At the r2SCAN ΔSCF on r2SCAN+rVV10 geometries level, a surface Hf atom (bonded to 4 O and 2 F, and to S of the adsorbate; 1.0 Å below the adsorbate-free surface's top heavy atom) beside intact adsorbed H2S on monoclinic HfO2(001) after fluorination, with 7.6 F atoms/nm² in bridge sites (adsorbed at an areal density of 0.95/nm²) (remark: its lab check passed, but had no case like this; one of several forms of this termination; the surface is metastable, as it has a lower form; less sure for a transition metal in a compound) shows a core-level Hf 4f7/2 binding-energy shift (relative to the substrate's own line) of 0.05 eV, an initial-state part of the Hf 4f7/2 shift (relative to the substrate's own line) of -0.17 eV and a final-state (screening) part of the Hf 4f7/2 shift (relative to the substrate's own line) of 0.22 eV.